First-principles data

| Compound | Space group | System | Theory | Remark | Result | measured |
|---|---|---|---|---|---|---|
| Al3B2As5 | R3m | with the lattice vectors of Ga3B2As5 | SevenNet-l3i5 (machine-learned potential) | without LO-TO splitting | highest phonon wavenumber at q = 0 (without LO–TO splitting) 638 cm⁻¹ | - |
| rhombohedral BiAlO3 | R3c | - | DD-RSH-CAM | - | calculated band gap E_g 4.71 eV | - |
| Ga4NP2Sb | P-4m2 | - | HSE | - | θ_D^el 395.2 K | - |
| ZnIn4Sb4S | R3m | - | r2SCAN+rVV10 | - | volume per atom 31.9 Å^3/atom | - |
| Zn3Pb3Se5Te | P3m1 | - | r2SCAN+SOC | - | formation energy -0.52 eV/atom | - |
| La2PTe | R-3m | with the lattice vectors of La2AsTe | SG4 | - | basal-plane ρλ 19.87 10⁻¹⁶ Ω m²; c-axis resistivity–mean free path product 33.20 10⁻¹⁶ Ω m² | - |
| alpha-PbO2-type GeO2 | Pbcn | +3.6% shear strain between [001] and [010] | HSE | - | calculated band gap E_g 4.08 eV | unstrained GeO2 (rutile, P42/mnm): band gap 4.68 eV |
| trirutile-type MgBi2O6 | - | - | PET-OMat-S (machine-learned potential) | without LO-TO splitting | highest phonon wavenumber at q = 0 (without LO–TO splitting) 620 cm⁻¹ | - |
| CsZnSbBr4Cl2 | C2 | - | PET-OMat-S (machine-learned potential) | - | arithmetic mean of the Voigt and Reuss shear moduli 4.02 GPa; Hill Young's modulus E_H 10.87 GPa; maximum zone-centre phonon frequency ω_max of the modelled cell 213.9 cm⁻¹; mixing enthalpy with respect to P312 CsZnSbCl6 and P312 CsZnSbBr6 -0.002 meV atom⁻¹; Poisson's ratio ν_H in the Hill approximation 0.353; longitudinal sound speed in the polycrystalline material 2.271 km/s | - |
| SrAl2Te4 | Cccm | - | PET-OMat-S (machine-learned potential) | - | minimum optical phonon frequency ω_min at the Γ point (imaginary modes negative) 31.66 cm⁻¹; κ_l,avg (300 K) 1.115 W m⁻¹ K⁻¹; directionally averaged lattice thermal conductivity at room temperature without isotope scattering 1.123 W m⁻¹ K⁻¹ | - |
| LiAg2Si | Fm-3m | with the lattice vectors of LiCu2Si | HSE12s+SOC | without LO-TO splitting | highest phonon wavenumber at q = 0 (without LO–TO splitting) 482 cm⁻¹ | - |
| YPt2Zn3 | Imm2 | with the lattice vectors of YPt2Au3 | r²SCAN | - | mean density of states in a window of roughly ±0.2 eV centred on E_F 0.376 states/eV per atom; free-carrier plasma energy averaged over all directions 4.023 eV; direction-averaged resistivity scaling figure of merit (ρ_0λ) 18.10 10⁻¹⁶ Ω m² | - |
| Ca6Se3O2 | C2/m | under biaxial strain of -1% in the (001) plane | r2SCANh | - | calculated direct gap E_g,dir 1.044 eV; total energy per atom referenced to zero strain 1.781 meV atom⁻¹; ⟨σ_∥⟩ (tension positive) -1.278 GPa | - |
| ordered HgSe0.6Te0.4 | R3m | - | Stillinger-Weber (force field) | - | incompressibility 47 GPa | - |
| CsCaH2F | P4/mmm | - | SOGGA | - | minimum optical phonon frequency ω_min at the Γ point (imaginary modes negative) 92.50 cm⁻¹; average ε_∞ 3.246; directionally averaged long-wavelength refractive index 1.802; birefringence (n_e − n_o) -0.006 | - |
| Ge3S2Se | Immm | - | GGA-PBEsol | without LO-TO splitting | highest phonon wavenumber at q = 0 (without LO–TO splitting) 212 cm⁻¹ | - |